We ran GGA-PBEsol on HfAgCuIn(110) in F-43m (6.9 Å film) and found that its average DOS within approximately ±0.2 eV of the Fermi level is 0.720 states/eV per atom.
When Nb₃WMo₈(001) in Immm (9.5 Å film) is calculated with HSE, the average DOS within approximately ±0.2 eV of the Fermi level is 0.566 states/eV per atom.
We ran WC on the (10-10) surface of MgSc4PtCu2 in R-3m (6.7 Å film) and found that its average DOS within approximately ±0.2 eV of the Fermi level is 0.932 states/eV per atom.
We ran r²SCAN on LaPt₂B₂C in I4/mmm and found that its average DOS within approximately ±0.2 eV of the Fermi level is 0.338 states/eV per atom.
When Pd₃In(10-10) in P6₃/mmc (9.8 Å film) is calculated with HSE (remark: doubtful), the average DOS within approximately ±0.2 eV of the Fermi level is 0.268 states/eV per atom.
We ran GGA-PBEsol on BaAg₂AlSe₄(010) in I222 (10.7 Å film) and found that its average DOS within approximately ±0.2 eV of the Fermi level is 0.416 states/eV per atom.
We ran r²SCAN on Zr₄CoAg in P4/mmm and found that its average DOS within approximately ±0.2 eV of the Fermi level is 0.533 states/eV per atom, its spin polarisation near the Fermi level is -6.13 % and its highest spin magnetic moment among all atomic sites is 1.390 μB.
When RuB(010) in Immm (7.4 Å film) is calculated with HSE, the average DOS within approximately ±0.2 eV of the Fermi level is 0.394 states/eV per atom.
We ran HSE on NbIr₄Al₅(110) in P4/mmm (8.4 Å film) and found that its average DOS within approximately ±0.2 eV of the Fermi level is 0.298 states/eV per atom.
We ran HSE on Hf₂ZrIn₃ in Cmmm and found that its average DOS within approximately ±0.2 eV of the Fermi level is 0.471 states/eV per atom.
We ran optB88-vdW on La₅CS₄ in I4/m and found that its average DOS within approximately ±0.2 eV of the Fermi level is 0.402 states/eV per atom.
We ran GGA-PBEsol on the (11-20) surface of Hf4AuGaN2 in P-6m2 (4.8 Å film) (remark: doubtful: the k-mesh, or the interpolation on it, may be too coarse) and found that its average DOS within approximately ±0.2 eV of the Fermi level is 0.592 states/eV per atom.
When the (110) surface of TiTaMo3 in Fmm2 (10.4 Å film) is calculated with GGA-PBEsol (remark: doubtful: the average over energy may be far from the value at the Fermi level itself, and can even change the other way), the average DOS within approximately ±0.2 eV of the Fermi level is 0.994 states/eV per atom.
We ran HSE on a slab cut parallel to the (110) plane of VNi₅ (about 9 Å thick ({311} on the underlying cubic axes), with Pd for the outermost Ni) and found that its average DOS within approximately ±0.2 eV of the Fermi level is 0.453 states/eV per atom.
We ran optB88-vdW on a slab cut parallel to the (110) plane of YScIrZn (about 10 Å thick) and found that its average DOS within approximately ±0.2 eV of the Fermi level is 0.778 states/eV per atom.
We ran r2SCAN+rVV10 on Zr₃NbN₄(11-20) in R-3m (6.4 Å film) and found that its average DOS within approximately ±0.2 eV of the Fermi level is 0.496 states/eV per atom.
We ran optB88-vdW on a slab cut parallel to the (110) plane of ordered Mg₀.₈Zn₀.₂Ag (about 9 Å thick, with Cd for the outermost Mg) (remark: doubtful) and found that its average DOS within approximately ±0.2 eV of the Fermi level is 0.283 states/eV per atom.
When Fe3B2 in P4/mbm is calculated with HSE, the average DOS within approximately ±0.2 eV of the Fermi level is 0.208 states/eV per atom, the spin polarisation near the Fermi level is -28.92 % and the highest spin magnetic moment among all atomic sites is 2.948 μB.
We ran DFT-LDA on Cu₂PS₄ in I-42m and found that its average DOS within approximately ±0.2 eV of the Fermi level is 0.929 states/eV per atom.
We ran r²SCAN on the (010) surface of Ta2NbP in Cmcm (9.6 Å film) and found that its average DOS within approximately ±0.2 eV of the Fermi level is 0.763 states/eV per atom.
When the (10-10) surface of Zr6CN2 in P-31m (14.7 Å film) is calculated with GGA-PBEsol, the average DOS within approximately ±0.2 eV of the Fermi level is 0.956 states/eV per atom.
When LaYInGa(110) in P4mm (7.8 Å film) is calculated with r²SCAN, the average DOS within approximately ±0.2 eV of the Fermi level is 1.086 states/eV per atom.
We ran DFT-LDA on C54 TiGe₂(010) in Fddd (10.7 Å film) and found that its average DOS within approximately ±0.2 eV of the Fermi level is 0.510 states/eV per atom.
When Au₂AgZn in P4/mmm is calculated with r2SCAN+D3(BJ), the average DOS within approximately ±0.2 eV of the Fermi level is 0.255 states/eV per atom and the Fermi-surface average of vF is 11.11 10⁵ m/s.
When Pt₂Cu₃Al₂(11-20) in R3m (6.9 Å film) is calculated with r²SCAN, the average DOS within approximately ±0.2 eV of the Fermi level is 0.474 states/eV per atom.
We ran HSE on Ru₅Pt(11-20) in P-6m2 (6.8 Å film) and found that its average DOS within approximately ±0.2 eV of the Fermi level is 0.810 states/eV per atom.
We ran r²SCAN on Zr₂CoGa(010) in P2₁/m (7.5 Å film) and found that its average DOS within approximately ±0.2 eV of the Fermi level is 0.879 states/eV per atom.
We ran r²SCAN on Mg₂Au₄CuSn(10-10) in R-3m (5.3 Å film) (remark: doubtful) and found that its average DOS within approximately ±0.2 eV of the Fermi level is 0.337 states/eV per atom.
We ran rVV10 on VSnPtSe₆ in Cm and found that its average DOS within approximately ±0.2 eV of the Fermi level is 0.485 states/eV per atom, its spin polarisation near the Fermi level is 65.58 % and its highest spin magnetic moment among all atomic sites is 1.346 μB.
We ran r²SCAN on LaYNi₂Ge₄(110) in Amm2 (4.4 Å film) and found that its average DOS within approximately ±0.2 eV of the Fermi level is 0.566 states/eV per atom.
We ran HSE06+D3(BJ) on a 2D slab of MoReS₃Te in Pm (2 layers) (remark: doubtful: the cells may differ in a second way, such as a distortion that only some of them made, so their differences needn't come from the stated change) and found that its average DOS within approximately ±0.2 eV of the Fermi level is 0.365 states/eV per atom.
We ran rev-vdW-DF2 on Ta2Pd in Fmmm and found that its average DOS within approximately ±0.2 eV of the Fermi level is 0.762 states/eV per atom and its Fermi-surface average of vF is 4.585 10⁵ m/s.